DFT results

compound  space group  case  method  surface energy per unit area [J/m2]
LaNi4Pt  F-43m  (331) face  r²SCAN  1.4